When ScInSi2O7 in C2 is calculated with DFT (PBE), the harmonic mean of the directional hole effective masses is 2.401 m_0.

When ordered PbZr0.5Ti0.5O3 in P4mm is calculated with AM05, the harmonic mean of the directional hole effective masses is 0.518 m_0.

When TiMoS3Se in P3m1 is calculated with rev-vdW-DF2, the density of states within about 0.4 eV of the Fermi energy is 0.293 states/eV per atom.

We ran DFT (PBEsol) on MoW2 in I4/mmm and found that its density of states within about 0.2 eV of the Fermi energy is 0.519 states/eV per atom, its average Fermi velocity is 7.257 10⁵ m/s, its direction-averaged ωp is 7.866 eV, its basal-plane Drude plasma energy ħω_p is 7.882 eV, its ħω_p,c is 7.834 eV and its orientationally averaged ρλ figure of merit is 7.339 10⁻¹⁶ Ω m².

We ran DFT (PBEsol) on B20 CoGe in P213 (at 8 GPa) and found that its mean atomic volume is 11.4 Å³/atom.

When a 2D form of LiFeI4 is calculated with PW91, the total magnetic moment per atom is 0.00 μB per atom.

We ran PET-OMat-S (machine-learned potential) on B1 HfC and found that its aggregate compressional wave velocity VP is 6.016 km/s, its aggregate shear-wave velocity VS is 3.651 km/s and its Debye temperature from elastic wave velocities is 517.3 K. Measurements on it find a Debye temperature of 461 K (NaCl type, 298 K, diffraction, X-ray Debye-Waller factors).

When LaSn2 in Cmce is calculated with MACE-MPA-0 (machine-learned potential), the minimum optical phonon frequency ω_min at the Γ point (imaginary modes negative) is -33.38 cm^-1.

When MnFePtCo9 in P3m1 is calculated with DFT (PBE), the total magnetic moment per atom is 1.73 μB per atom.

When ordered Mg0.5Hg0.5Se0.5Te0.5 in P3m1 is calculated with DFT (r2SCAN), the K0 is 42 GPa.

We ran DFT (PBEsol) on AlPO4 in I-4 (-0.75% (001) biaxial strain) (remark: without LO-TO splitting) and found that its highest-frequency Γ mode without LO–TO splitting is 1087 cm^-1.

We ran rev-vdW-DF2 on LiFeH4 in Cmmm and found that its density of states within about 0.2 eV of the Fermi energy is 0.444 states/eV per atom, its spin polarization near EF is -85.91 % and its largest atomic spin magnetic moment is 1.797 μB.